At the r²SCAN+rVV10 level, the etch step (*O)3SiF + CF4(g) → (*O)2SiF2 + *OCF3 (CF4 breaking the Si-O back bond) on a-SiO2 surface with OH coverage of 4.1 nm⁻² (at the Si that starts bonded to F at 1.56, O at 1.61, O at 1.62 and O at 1.63 Å, whose 1.63 Å bond breaks, 1.45 nm² cell) (remark: one patch of a glass that a learned potential made; one site of one small amorphous model; the surface is metastable, as it has a lower form; charges from the smooth valence density) shows a total Bader charge of the gas-derived atoms at the transition state of 0.01 e and a sum of the Bader charges of the atoms from the gas phase (products adsorbed) of -0.29 e.
At the ωB97M-V//ωB97X-D3(BJ) level, gaseous SiH(AsH3) (name: (arsine)hydridosilicon) (remark: not checked against measurements; a ground state's spin is unsure) shows an AEA of 0.66 eV.
According to LAK on r²SCAN geometries, an In atom (bonded to 5 O; 2.81 Å from the defect) at an O vacancy holding one H (charge +1; as H on metal; the missing O was bonded to 2 In and 1 Ga; nearest metals In at 2.0 Å, In at 2.1 Å, Ga at 3.0 Å, In at 3.3 Å and Zn at 3.3 Å) in amorphous InGaZnO_x (In/Ga/Zn molar ratio 1/2/1) (remark: such values missed their lab check, which had only other elements; a learned potential made the glass) has an indium-115 quadrupolar coupling C_Q of 294 MHz.
At the HSE06+rVV10 on r²SCAN+rVV10 geometries level, 1T-PtSe2 monolayer, free-standing, with adjacent upper-face and lower-face Se vacancies at minimum separation and one Cr atom (where it lands, in a periodic sheet of 46 atoms) shows a HOMO level, with the atom-side vacuum level as zero of -5.59 eV and an absolute LUMO level on the vacuum scale, atom side of -4.95 eV.
At the RPBE level, the (221) twin in MnP-type NiSi (remark: not checked against measurements; a lower structure may exist; the cut leaves faces that lie above the crystal's plain ones) shows a work of separation of 2.27 J m⁻².
According to r²SCAN+rVV10, one Au atom on free-standing monolayer 1H-MoTe2 with one Te vacancy in the upper face (where it lands from below) has a net atomic charge of Au from Bader analysis of -0.24 e, an atomic moment of gold by Hirshfeld analysis of 0.36 Bohr magnetons, a total magnetic moment of 1 Bohr magnetons and a shortest Au–Te distance d_min of 2.85 Å.
According to harmonic transition-state theory on rev-vdW-DF2, the reaction TiCl4* + H* → TiCl3* + HCl* on Al-terminated Al3Ti(110) (remark: this method missed its lab check on barriers) has a log10 of the forward rate coefficient in s⁻¹ per surface site at 200 °C, for unit coverages of the reactants of -6.1, a log10 of the forward rate coefficient in s⁻¹ per surface site at 300 °C, for unit coverages of the reactants of -2.6, a log10 of the forward rate coefficient in s⁻¹ per surface site at 400 °C, for unit coverages of the reactants of -0.1 and a log10 of the backward rate constant in site⁻¹ s⁻¹ at 300 °C and unit coverages of 9.9.
At the r²SCAN on HSE06 geometries level, a Ti(Hf)-v(O) pair in monoclinic HfO2 (charge 0, spin 1, on the O site with 3 Hf at a mean 2.08 Å, about C1 symmetry, nucleus: Hf with 6 O at 2.01 to 2.24 Å, 3.35 Å from the atom with the most spin) shows a Voronoi spin population of the atom of 0.169 electrons.
According to r²SCAN-D4//ωB97X-D3(BJ), the process WF3(NH2)(g) + e⁻ → WF2(NH2)(g) + F⁺(g) + 2e⁻ (remark: not checked against measurements; a ground state's spin is unsure) has a thermodynamic threshold energy at 0 K of 22.83 eV.
According to rev-vdW-DF2, HCOO adsorbed on Mo(321) has a shortest adsorbate-to-substrate O–Mo bond distance of 2.09 Å, an oxygen–carbon bond length in the adsorbate of 1.27 Å and a carbon–hydrogen bond length in the adsorbate of 1.10 Å.
According to PBE0-D3(BJ)/SMD//B3LYP-D4, aqueous Si-Ge scission with OH⁻ as the etching species (SiH2(GeH3)-GeH3 cluster for SiGe) (3 further explicit waters, etchant at 1 mol/L, an alternative to the lowest path found, direct path with no adduct) (remark: this method missed its lab check; ωB97M-V's barriers for Ge and SiGe are far above those from measured etch rates) has a Gibbs free energy barrier at 25 °C (largest rise from the reactants or any preceding minimum) of 61.3 kJ mol⁻¹.
At the ωB97X-D3(BJ) level, gaseous Co(CO)2(NO)(PH3)⁺ (doublet, cation of: dicarbonyl(nitrosyl)(phosphine)cobalt) shows a highest CO ligand spin population (Hirshfeld) of 0.02, a Hirshfeld spin population on the nitrosyl ligand of -0.77 and a Hirshfeld spin on the phosphine ligand of 0.04.
At the r²SCAN+rVV10 level, one Ar atom in BPSG (Si28B6P4O75 model, Si:B:P = 14:3:2) (at one cell's bottleneck, in a ring of 7 Si, 1 B, 3 P and 11 O atoms, centred 2.36 Å from the nearest atom of the undisturbed glass, closest contact Ar to O 2.69 Å) (remark: not checked against measurements; the glass is a bond-switching model) shows a permeation activation energy EP (maximum along the most favorable pathway through the glass, measured from the free gas) of 0.71 eV, a migration barrier from the lowest-energy site to the highest saddle point on the most favorable path through the glass of 0.97 eV and a zero-point energy correction to the permeation barrier of 0.02 eV.
According to LAK ΔSCF on r²SCAN geometries, an O atom (neighbours Zn at 1.96 Å (which has 4 O), Zn at 1.97 Å (4 O), Zn at 2.08 Å (4 O), Zn at 2.18 Å (3 O); 2.72 Å from the defect) at an O vacancy (charge 0; the missing O was bonded to 4 Zn; nearest metals Zn at 1.4 Å, Zn at 1.7 Å, Zn at 2.1 Å, Zn at 2.5 Å and Zn at 3.6 Å) in amorphous indium zinc oxide with an atomic In:Zn ratio of 1:5 (remark: not checked against measurements; a learned potential made the glass) has a ΔEB(O 1s) with respect to the pristine-film O average of -0.09 eV.
According to harmonic transition-state theory on rev-vdW-DF2, the bond scission of adsorbed CH3CH(CH3)CH2C(CH3)CH3 that gives CH3CH(CH3)CHC(CH3)CH3* and H* on ruthenium (10-15) (remark: this method missed its lab check on barriers) has a log10 k_fwd (s⁻¹) at 200 °C of 13.0, a log10 k_fwd (s⁻¹) at 300 °C of 13.1, a log10 k_fwd (s⁻¹) at 400 °C of 13.1 and a log10 of the backward rate constant in site⁻¹ s⁻¹ at 300 °C and unit coverages of 6.0.
According to G₀W₀@r²SCAN + r²SCAN relaxation energies, the C(F) defect in α-AlF3 (remark: an unsure finite-size correction; the host's gap may be too narrow; not converged with the cell's size; not checked against measurements) has a (3+/2+) level relative to the valence band maximum of 4.83 eV and a (2+/+) level relative to the valence band maximum of 5.28 eV.
At the r²SCAN on r²SCAN+rVV10 geometries level, one CO2 molecule in a-C:H with a hydrogen content of 36 at.% (simulation cell C96H54) (at one cell's bottleneck, in a ring of 21 C atoms, centred 1.52 Å from the nearest atom of the undisturbed glass, closest contact O to H 1.83 Å) (remark: not checked against measurements; the glass is a bond-switching model; for the intact gas, which may also react with the glass) shows a permeation activation energy EP (maximum along the most favorable pathway through the glass, measured from the free gas) of 2.38 eV and a migration barrier from the lowest-energy site to the highest saddle point on the most favorable path through the glass of 1.84 eV.
At the PBE0-D3(BJ) level, gaseous Mg(acac)2(SMe2) (acac: acetylacetonato) shows a shortest Mg–O bond distance between the central atom and a ligand of 1.975 Å, a maximum centre–ligand Mg–O bond distance of 1.989 Å, a d_Mg-S (central atom-ligand bond) of 2.684 Å, an IAO partial charge of the central Mg atom of 1.62 e and a Bader charge of the central Mg atom of 1.76 e.
According to scalar-relativistic Hartree-Fock, an isolated Rb⁰–La⁰ atom pair (lowest electronic state found, relative to the separate atoms) (remark: not checked against measurements) has an interaction energy at a separation of 1.4 Å of 70.05 eV, an interaction energy at a separation of 1.5 Å of 50.83 eV, an interaction energy at a separation of 1.6 Å of 37.40 eV, an interaction energy at a separation of 1.8 Å of 20.66 eV, an interaction energy at a separation of 2 Å of 11.60 eV and an interaction energy at a separation of 2.2 Å of 6.491 eV.
According to HSE06 (relaxed in HSE06), Cl interstitial in amorphous In-Ga-Zn-O (In:Ga:Zn = 10:1:1) (mean over sites, Fermi level at the conduction band minimum, against ½Cl2) (remark: a learned potential made the glass; not checked against measurements) has a ΔEf (charge -1) of -0.53 eV.
At the B2GP-PLYP-D3(BJ)//ωB97X-D3(BJ) level, the gas-phase dissociative electron attachment e⁻ + LaCl2(NEtMe) → LaCl(NEtMe) + Cl⁻ (remark: not checked against measurements) shows a thermodynamic threshold energy at 0 K of 1.90 eV.
According to vdW-DF2, PEt3 adsorbed on bare Cu(111) (coverage 0.67 per nm², intact) has a shortest P(adsorbate)-Cu(surface) bond length of 2.39 Å.
At the ωB97M-V//ωB97X-D3(BJ) level, the gas-phase dissociation [(InCl3)2]⁻ → InCl3⁻ + InCl3 (remark: not checked against measurements) shows a reaction energy for dissociation at 0 K of 1.66 eV.
At the DFT-r2SCAN level, an In atom (with a share of the trapped electrons; neighbours O at 2.12, 2.16 and 2.28 Å; nearest metal Zn at 2.60 Å; 1.79 Å from the defect) at an O vacancy (charge 0; the missing O was bonded to 1 In and 2 Zn; nearest metals Zn at 1.6 Å, In at 1.8 Å, Zn at 2.1 Å, Zn at 3.8 Å and In at 4.0 Å) in amorphous InGaZnO4 of low density (5.24 g/cm³) (remark: such values missed their lab check, which had only other elements; a learned potential made the glass) shows an indium-115 quadrupolar coupling C_Q of -305 MHz and an electric-field-gradient (EFG) asymmetry η of 0.45.
According to optB88-vdW//rev-vdW-DF2, SiBrN(CH3)2* → SiN(CH3)2* + Br* on the Si-terminated C54-TiSi2(111) surface (remark: the same calculation in rev-vdW-DF2 missed its lab check) has an Ea from the adsorbed reactant of 0.46 eV.
According to DFT-r2SCAN, the Σ17(223) coincidence site lattice boundary between fcc iridium grains tilted symmetrically about [1-10] has a nearest-neighbor Ir-Ir distance (shortest) of 2.59 Å.
At the B3LYP-D4/C-PCM with no outer waters level, Ir(NH3)4(H2O)2³⁺ (aq) (octahedral, singlet) shows a maximum harmonic frequency ω_max of 3781 cm⁻¹.
At the DFT-r2SCAN level, an In atom (bonded to 5 O; 2.16 Å from the defect) at an O vacancy (charge 0; the missing O was bonded to 2 In and 2 Zn; nearest metals Zn at 1.7 Å, In at 2.2 Å, In at 2.6 Å, Zn at 3.0 Å and Ga at 3.1 Å) in amorphous InGaZnO_x (In/Ga/Zn molar ratio 1/1/2) (remark: such values missed their lab check, which had only other elements; a learned potential made the glass) shows an indium-115 quadrupolar coupling C_Q of -177 MHz and an electric-field-gradient (EFG) asymmetry η of 0.27.
According to DFT-r2SCAN, fluorine substituting for oxygen in amorphous gallium zinc oxide with Ga:Zn = 1:5 (at an O site originally bonded to Ga at 1.84 Å, Zn at 1.96 Å, Zn at 2.06 Å, Zn at 2.15 Å, Fermi level at the conduction band minimum, against ½F2 and ½O2) (remark: a learned potential made the glass; not checked against measurements; one site in one model) has a ΔEf (charge +1) of -0.63 eV.
According to LAK + Boltzmann transport with a constant mean free path, rock-salt SnAs [Fm-3m] (r2SCAN structure) (remark: not checked against measurements) has a transverse ordinary magnetoresistance Δρ/ρ0 (three-axis mean, B × mean free path = 100 T·nm) of 0.21 %, a transverse ordinary magnetoresistance Δρ/ρ0 (three-axis mean, B × mean free path = 1000 T·nm) of 8.4 %, a longitudinal orbital MR ratio [ρ(B) − ρ(0)]/ρ(0) at Bℓ = 100 T nm, three-axis mean of 0.051 % and a longitudinal orbital MR ratio [ρ(B) − ρ(0)]/ρ(0) at Bℓ = 1000 T nm, three-axis mean of 3.1 %.
According to DFT-PBEsol, rutile TiO2 with 2 Ca for Ti and 2 O vacancies in 8 formula units (lowest arrangement found, stress-free, space group Amm2, the ideal rutile cell's axes a ≤ b) (remark: the same calculation in r2SCAN+rVV10 missed its lab check; the rutile cell is probably only metastable; the rutile cell is partly reconstructed; its symmetry isn't settled; undoped rutile TiO2 comes out much too soft) has a soft phonon frequency for polarization along a of 254 cm⁻¹, a soft phonon frequency for polarization along b of 254 cm⁻¹, a soft-mode frequency along the c axis of 133 cm⁻¹, a relative weight of the soft mode in the phonon part of the permittivity (E ∥ a) of 0.24, a b-axis soft-mode contribution normalized to the b-axis ionic dielectric constant of 0.24 and a Δε_soft/ε_ion along c of 0.40.
At the transition-state theory on ωB97M-V//r²SCAN+rVV10 level, the reaction HfI4 → HfI3* + I* on a-Al2O3 with a surface OH coverage of 7.2 per nm² (1.11 nm² cell, gas at 10 Pa) (remark: r2SCAN+rVV10 missed its lab check on sticking probabilities; includes a surface proton's move; one patch of a glass that a learned potential made; other bonds change too; the slab has a lower form) shows a log k (base 10, k in s⁻¹) for the surface reaction from the adsorbed state at 250 °C of 10.3.